Calculated properties

stannite-type CZTS, Be_Zn center, substitution level 1/4 by DFT (PBEsol) => substitution energy E_sub -0.30 eV
1T-zirconium ditelluride, Pb_Zr center, substitution level 1/9 by DFT (r2SCAN) (remark: doubtful: it includes the strain energy of another functional's geometry) => substitution energy E_sub 3.33 eV
Cd1 Cu1 Na1 S2 (space group P3m1), Al_Cd center, substitution level 1/9 by hybrid DFT (HSE06) (remark: doubtful) => substitution energy E_sub 0.26 eV
C3 Cr1 Ta1 Ti1 (space group Cm), Mn_Cr center (site 2 of 2), substitution level 1/4 by DFT (r2SCAN) (remark: doubtful) => substitution energy E_sub 0.37 eV